{"compound": "gaseous Al3(NMe2)3H6 in the saturated vapor over solid Al3(NMe2)3H6", "system": "molecular solid, P21/c, 4 f.u. per primitive cell", "method": "r2SCAN-D4//rev-vdW-DF2", "remark": "the same calculation in rev-vdW-DF2 missed its lab check on differences between like compounds; melting and decomposition are ignored; this method overstates metal-organics' vapor pressures, on average over tenfold", "equilibrium mole fraction at the temperature corresponding to a vapor pressure of 1 mmHg": 1}
{"compound": "O at the Ir Σ3 (112)[1-10] symmetric tilt GB (fcc)", "system": "substituted for Ir where the boundary is most open, one solute atom per 0.72 nm² of grain boundary", "method": "r2SCAN", "remark": "this method missed its lab check", "energy of the segregated solute minus that of the solute on a substitutional site in bulk Ir [eV]": -0.52}
{"compound": "dissociation of CCCCC* into CCCC* and C* on Ni-terminated δ-Ni2Si(100) (lattice parameters b < a < c)", "method": "harmonic transition-state theory on rev-vdW-DF2", "remark": "this method missed its lab check on barriers", "200 °C forward rate constant, log10(k/s⁻¹)": -1.0, "300 °C forward rate constant, log10(k/s⁻¹)": 1.4, "400 °C forward rate constant, log10(k/s⁻¹)": 3.1, "log10 of the site-normalized backward rate constant in s⁻¹ at unit coverages, 300 °C": 6.3}
{"compound": "beta-Si3N4", "space_group": "P63/m", "system": "Sb on Si's site, net spin 1 μB at charge 0 and 0 μB at charge -1, in a metastable form at charge 0", "method": "r2SCAN", "remark": "it has rearranged away from the named sites; one charge is never the lowest (negative U); such values missed their lab check", "E_rel (q = 0, from the q = -1 geometry) [eV]": 0.75, "Huang–Rhys factor in charge state 0, starting from the geometry of charge state -1": 10, "1D effective phonon energy ħΩ, charge 0, 0/-1 CCD [meV]": 64, "E_rel (q = -1, from the q = 0 geometry) [eV]": 0.89, "Huang–Rhys factor in charge state -1, starting from the geometry of charge state 0": 11, "1D effective phonon energy ħΩ, charge -1, 0/-1 CCD [meV]": 73}
{"compound": "rutile SnO2", "space_group": "P4_2/mnm, No. 136", "system": "Mg-on-Sn substitution (Mg_Sn)", "method": "r2SCAN", "remark": "this charge state isn't settled", "shortest Mg–O bond length, q = +2 [Å]": 1.91, "Mg off-site displacement, q = +2 [Å]": 0.30, "shortest Mg–O bond length, q = +1 [Å]": 1.93, "Mg off-site displacement, q = +1 [Å]": 0.28, "shortest Mg–O bond length, q = -1 [Å]": 2.06, "Mg off-site displacement, q = -1 [Å]": 0.00}
{"compound": "amorphous ternary oxide containing indium and zinc in a mole ratio of 1 to 3", "system": "Zn atom (bonded to 4 O; 2.45 Å from the defect) at interstitial H (charge +1; as a hydroxyl; nearest metals Zn at 2.4 Å, Zn at 2.5 Å, Zn at 2.5 Å, Zn at 2.5 Å and In at 2.6 Å)", "method": "HSE06 on r2SCAN geometries", "remark": "such values missed their lab check; a learned potential made the glass", "⁶⁷Zn quadrupolar coupling constant C_Q [MHz]": 16.0}
{"compound": "the reaction CH2C* + O* → CHC* + OH* on Rh(211)", "method": "RPBE//rev-vdW-DF2", "remark": "not checked against measurements", "ΔE_rxn (species adsorbed separately) [eV]": -0.59}
{"compound": "aqueous conversion of [ZrCl3(H2O)4]⁺ (pentagonal bipyramidal, singlet) to [ZrCl3(H2O)3]⁺ (octahedral, singlet)", "system": "water in the balanced reaction taken as liquid", "method": "LC-ωPBE-D3(BJ)/SMD//B3LYP-D4 with no outer waters", "remark": "not checked against measurements", "ΔG°(25 °C) [kJ mol⁻¹]": 3.5}